First-principles data

Pd₂Bi (Cmc2₁) was studied in MS-B86bl (remark: doubtful: it includes the strain energy of another functional's geometry), where its enthalpy of formation equals -0.23 eV per atom.

Ti2Nb (I4/mmm) was studied in hybrid DFT (HSE06) (remark: doubtful: it includes the strain energy of another functional's geometry), where its enthalpy of formation equals 0.13 eV per atom.

A two-dimensional structure of Hf₂ZrS₄Se₂ (Cm) (1 layer) was studied in DFT-PBEsol (remark: doubtful: it includes the strain energy of another functional's geometry), where its enthalpy of formation equals -1.50 eV per atom.

argentous fluoride (P6₃/mmc) was studied in hybrid DFT (HSE06) (remark: doubtful: it includes the strain energy of another functional's geometry), where its enthalpy of formation equals -1.05 eV per atom. Experiment gives AgF (Fm-3m) a formation enthalpy of -204.6 kJ/mol (298 K).

Within PET-MAD-S 1.6 (machine-learned potential), Ge₄Si (C2/m) is found to have an enthalpy of formation of 0.00 eV per atom.

Cd₄TeS₂Se (Cm) was studied in PBEsol+D3(BJ), where its enthalpy of formation equals -0.49 eV per atom.

BaCaCdSb₂ (Cmc2₁) was studied in hybrid DFT (HSE06), where its enthalpy of formation equals -1.02 eV per atom.

ScCrO4 (I41/amd) was studied in DFT (LDA) (remark: doubtful: it includes the strain energy of another functional's geometry), where its enthalpy of formation equals -2.80 eV per atom.